- Si0.5Ge0.5(100)(2×1) with one H at each end of every dimer, after taking up 2.4 × 10¹⁴ HCl/cm², recoil ejection of H from the surface, H knocked outward at 0° to the surface normal, starting 1.84 Å below the highest atom, 1 H-Ge bond to the substrate, 1.22 nm² supercell at 0 K: r²SCAN (remark: Bader's method divides the host's own bonds unreliably) pre-recoil average Bader net charge of the germanium atoms bonded to it 0.10 e
- gallium zinc oxide (amorphous, 5 Ga per 1 Zn), Zn atom (bonded to 4 O; 3.37 Å from the defect) at interstitial H (charge -1; as H on metal; nearest metals Ga at 1.6 Å, Zn at 2.0 Å, Ga at 3.1 Å, Zn at 3.1 Å and Zn at 3.2 Å): r²SCAN (remark: not checked against measurements; a learned potential made the glass; usually not the lowest form at this charge; includes a lasting rearrangement of the glass; without the cell's charged background, about 0.2 eV higher per unit of positive charge; with the core hole its sign may differ) Zn 1s binding energy shift in the initial-state approximation, relative to the Zn mean in the pristine film -0.04 eV, initial-state zinc 1s core-electron binding energy minus that of the same atom without the defect -0.12 eV